{"compound": "Ba2AgO3", "space_group": "Immm", "method": "r2SCAN", "volume [Å³ per atom]": 18.2}